First-principles data

formula	symmetry	system	experiment	functional	remark	result
cesium monoxide	R-3m	(11-20) facet, 8.5 Å thick layer	Cs2O (R-3m): band gap 2.0 eV (n-type)	PBE0@PBE	-	calculated band gap E$_{g}$ 2.58 eV
chalcopyrite zinc germanium arsenide	I-42d	neutral As on the Ge site (AsGe), pure-element reservoirs, 32-atom supercell	-	SevenNet-0+D3(BJ) (machine-learned potential)	-	energy of formation 0.40 eV
ordered Sb$_{2}$S$_{1.5}$Se$_{1.5}$	Pmc2$_{1}$	sheet, N = 2 layers	-	PBE+D3(BJ)	-	cleavage energy E$_{cl}$ 0.60 J/m²
NiCoFe$_{2}$	Cmcm	(001) facet, 8.2 Å thick layer	-	PET-OMat-S (machine-learned potential)	-	specific surface energy 2.07 J/m²
ordered In$_{0.5}$Ga$_{0.5}$P$_{0.5}$As$_{0.5}$	Pmm2	-1% biaxial strain in the (001) plane, {001} in the parent tetragonal cell	-	DFT-PBE	-	lattice constant a 4.070 angstrom; b 4.097 angstrom; c lattice constant 5.938 angstrom
w-BN	P63mc	(11-20) surface, 7.7 Å film	-	DFT (LDA)	doubtful: it includes the strain energy of another functional's geometry	specific surface energy 2.74 J/m²
Al$_{3}$Pt$_{2}$	P-3m1	(10-10) facet, 3.7 Å thick layer	-	DFT-PBE	-	average nearest-neighbour interatomic distance 2.482 angstrom; separation of the film's two opposite outermost atomic planes 2.311 angstrom; minimum distance between any two atoms 2.460 angstrom
antiperovskite InLa$_{3}$N	-	-	-	WC	-	near-Fermi-level density of states (DOS, window half-width ≈ 0.4 eV) 0.510 states/eV per atom
Li$_{8}$Ge$_{2}$SO$_{7}$	Pm	-	-	DFT-PBE	-	ω$_{max}$(Γ) of the simulation cell 707.8 1/cm; formation energy referenced to the Cmcm phases of Li$_{4}$GeO$_{4}$ and Li$_{4}$GeS$_{4}$ 47.92 meV/atom
ordered AlSb$_{0.75}$As$_{0.25}$	P-43m	-	-	MACE-MPA-0 (machine-learned potential)	-	atomic volume 28.1 Å^3/atom
WZ indium(III) phosphide	-	(10-10) facet, 10.8 Å thick layer	InP (F-43m): electron affinity 4.4 eV (approximate value)	DFT-HSE06	-	EA 3.73 eV
Sn$_{2}$Au	Pbca	(100) facet, 3.5 Å thick layer	-	DFT-r2SCAN	-	specific surface energy 0.53 J/m²
In2Al5	R-3m	(11-20) surface, 6.2 Å film	-	DFT-PBE	-	work function 4.10 eV
LaIrGe3	I4mm	(100) surface, 6.7 Å film	-	rev-vdW-DF2	doubtful: it includes the strain energy of another functional's geometry	specific surface energy 1.13 J/m²
alpha-cristobalite germanium oxide	P4$_{1}$2$_{1}$2	(001) facet, 18.0 Å thick layer	-	DFT-PBEsol	-	E$_{vac}$ − E$_{VBM}$ 8.07 eV
Mo$_{2}$WS$_{4}$TeSe	-	sheet	-	DFT-HSE06	doubtful	E$_{vac}$ − E$_{VBM}$ 5.62 eV
ordered LiCl$_{0.75}$Br$_{0.25}$	Cmmm	neutral Li vacancy (VLi) (next to 1 Br and 5 Cl), 32-atom supercell	-	DFT-PBE	-	average outward displacement of the defect's nearest neighbors 0.077 angstrom; displacement d$_{max}$ of the most displaced host atom 0.194 angstrom
Ca6N2SbAs	Fm-3m	-	-	DFT-r2SCAN	-	atomic volume 22.2 Å^3/atom
B1 strontia	-	(001) facet, 15.4 Å thick layer	-	DFT-r2SCAN	-	E$_{vac}$ − E$_{VBM}$ 3.73 eV
SrBa$_{5}$O$_{6}$	C2/m	neutral Ba vacancy (VBa) (site 1 of 3), 24-atom supercell	-	DFT-PBEsol	-	total spin moment m$_{s}$ of the cell 2 Bohr magnetons; largest local magnetic moment (spin contribution) 0.212 Bohr magnetons
hexagonal ferrous selenide	-	-	-	DFT-PBE	-	near-Fermi-level density of states (DOS, window half-width ≈ 0.4 eV) 1.126 states/eV per atom; spin polarization P close to the Fermi level -43.98 %; largest local magnetic moment (spin contribution) 2.270 Bohr magnetons
TiW2	Fmmm	(100) surface, 9.5 Å film	-	DFT-PBE	-	work function 4.07 eV
thallium arsenic selenide	R3m	(11-20) facet, 4.9 Å thick layer	-	DFT-PBEsol	-	average nearest-neighbour interatomic distance 2.656 angstrom; separation of the film's two opposite outermost atomic planes 5.036 angstrom; minimum distance between any two atoms 2.389 angstrom
GeSb$_{2}$S$_{2}$Te$_{2}$	R3m	sheet, N = 2 layers	-	TPSS	doubtful	work function 6.26 eV